BaSrIn6 [P-6m2] was studied in DFT-r2SCAN, where its intraband plasma frequency equals 4.03 eV, its rms band velocity at the Fermi level equals 6.10 ×10⁵ m/s, its ρ$_{0}$ × λ equals 19.6 ×10⁻¹⁶ Ω m², its lowest plasma frequency ω$_{p}$ equals 3.49 eV, its maximum plasma frequency equals 4.95 eV and its resistivity × MFP along the best axis equals 13.9 ×10⁻¹⁶ Ω m².
Within DFT-r2SCAN, PrRh₂Si₂ [I4/mmm] is found to have an intraband plasma frequency of 4.25 eV, an rms band velocity at the Fermi level of 4.66 ×10⁵ m/s, a ρ$_{0}$ × λ of 15.0 ×10⁻¹⁶ Ω m², a lowest plasma frequency ω$_{p}$ of 3.68 eV, a maximum plasma frequency of 5.19 eV and a resistivity × MFP along the best axis of 11.2 ×10⁻¹⁶ Ω m².
TiAgAl [Cmcm] was studied in DFT-r2SCAN, where its intraband plasma frequency equals 3.49 eV, its rms band velocity at the Fermi level equals 4.47 ×10⁵ m/s, its ρ$_{0}$ × λ equals 19.3 ×10⁻¹⁶ Ω m², its lowest plasma frequency ω$_{p}$ equals 1.97 eV, its maximum plasma frequency equals 4.42 eV and its resistivity × MFP along the best axis equals 13.0 ×10⁻¹⁶ Ω m².
Within DFT-r2SCAN, Ta$_{5}$Al$_{3}$C [P6$_{3}$/mcm] is found to have an intraband plasma frequency of 2.89 eV, an rms band velocity at the Fermi level of 4.06 ×10⁵ m/s, a ρ$_{0}$ × λ of 26.2 ×10⁻¹⁶ Ω m², a lowest plasma frequency ω$_{p}$ of 2.39 eV, a maximum plasma frequency of 3.68 eV and a resistivity × MFP along the best axis of 16.9 ×10⁻¹⁶ Ω m².
Within DFT-r2SCAN, Sr$_{3}$Ni [Pnma] is found to have an intraband plasma frequency of 1.78 eV, an rms band velocity at the Fermi level of 2.79 ×10⁵ m/s, a ρ$_{0}$ × λ of 46.7 ×10⁻¹⁶ Ω m², a lowest plasma frequency ω$_{p}$ of 1.35 eV, a maximum plasma frequency of 2.23 eV and a resistivity × MFP along the best axis of 31.1 ×10⁻¹⁶ Ω m².
Within r2SCAN+rVV10, KUAu2Sb2 [P-3m1] is found to have an intraband plasma frequency of 1.63 eV, an rms band velocity at the Fermi level of 3.76 ×10⁵ m/s, a ρ$_{0}$ × λ of 73.5 ×10⁻¹⁶ Ω m², a lowest plasma frequency ω$_{p}$ of 0.24 eV, a maximum plasma frequency of 1.98 eV and a resistivity × MFP along the best axis of 49.6 ×10⁻¹⁶ Ω m².
Y8In2Ga [C2/m] was studied in DFT-r2SCAN, where its intraband plasma frequency equals 1.53 eV, its rms band velocity at the Fermi level equals 1.70 ×10⁵ m/s, its ρ$_{0}$ × λ equals 40.2 ×10⁻¹⁶ Ω m², its lowest plasma frequency ω$_{p}$ equals 1.34 eV, its maximum plasma frequency equals 1.62 eV and its resistivity × MFP along the best axis equals 35.5 ×10⁻¹⁶ Ω m².
Within DFT-r2SCAN, Li8LuO6 [R-3] is found to have an intraband plasma frequency of 1.33 eV, an rms band velocity at the Fermi level of 1.14 ×10⁵ m/s, a ρ$_{0}$ × λ of 34.6 ×10⁻¹⁶ Ω m², a lowest plasma frequency ω$_{p}$ of 1.29 eV, a maximum plasma frequency of 1.40 eV and a resistivity × MFP along the best axis of 33.5 ×10⁻¹⁶ Ω m².
Within DFT-r2SCAN, CuAu$_{8}$Ga$_{2}$ [C2/m] is found to have an intraband plasma frequency of 5.88 eV, an rms band velocity at the Fermi level of 9.61 ×10⁵ m/s, a ρ$_{0}$ × λ of 14.4 ×10⁻¹⁶ Ω m², a lowest plasma frequency ω$_{p}$ of 4.63 eV, a maximum plasma frequency of 6.94 eV and a resistivity × MFP along the best axis of 10.6 ×10⁻¹⁶ Ω m².
Ba4In5 [P63/mmc] was studied in DFT-r2SCAN, where its intraband plasma frequency equals 1.34 eV, its rms band velocity at the Fermi level equals 2.61 ×10⁵ m/s, its ρ$_{0}$ × λ equals 77.6 ×10⁻¹⁶ Ω m², its lowest plasma frequency ω$_{p}$ equals 1.34 eV, its maximum plasma frequency equals 1.36 eV and its resistivity × MFP along the best axis equals 75.9 ×10⁻¹⁶ Ω m².
Within DFT-r2SCAN, Pu$_{2}$H$_{3}$Cl [P-3m1] is found to have an intraband plasma frequency of 0.57 eV, an rms band velocity at the Fermi level of 0.54 ×10⁵ m/s, a ρ$_{0}$ × λ of 102 ×10⁻¹⁶ Ω m², a lowest plasma frequency ω$_{p}$ of 0.05 eV, a maximum plasma frequency of 0.69 eV and a resistivity × MFP along the best axis of 68.8 ×10⁻¹⁶ Ω m².
Within DFT-r2SCAN, La$_{2}$CF [R3m] is found to have an intraband plasma frequency of 3.53 eV, an rms band velocity at the Fermi level of 4.59 ×10⁵ m/s, a ρ$_{0}$ × λ of 18.9 ×10⁻¹⁶ Ω m², a lowest plasma frequency ω$_{p}$ of 1.51 eV, a maximum plasma frequency of 4.19 eV and a resistivity × MFP along the best axis of 13.4 ×10⁻¹⁶ Ω m².